Calculated properties

Ga₃N₂P in P6₃mc by MACE-MPA-0 (machine-learned potential) => V/N 14 Å^3/atom
ordered W₀.₅Mo₀.₅O₃, atomically thin sheet, +2% biaxial strain in its plane by HSE06 => computed Eg^dir 1.752 eV
Ta2W3CN4 in P-6m2, -1% biaxial strain in the (11-20) plane by PET-OMat-S (machine-learned potential) => E_strained − E_unstrained 4.472 meV/atom, average in-plane stress (tensile positive) -6.756 GPa
SrSn₃ in Pm3̄m by PBEsol => B0 48 GPa
ReMn₅Pt₂ in Amm2, -2.4% uniaxial strain along [001] by PBE => average DOS within approximately ±0.2 eV of the Fermi level 0.550 states/eV per atom
Hf2CoNi3Si4 in C222 by WC (remark: doubtful: it includes the strain energy of another functional's geometry) => ΔEf -0.8 eV atom⁻¹
CaAl₂HfO₆ in Imm2 by LDA => electron effective mass 1.05 m_0
α-HGaO₂, +1.5% uniaxial strain along [010], other dimensions held by MACE-MPA-0 (machine-learned potential) => E_strained − E_unstrained 1.586 meV/atom, axial stress under uniaxial loading (tensile positive) 3.916 GPa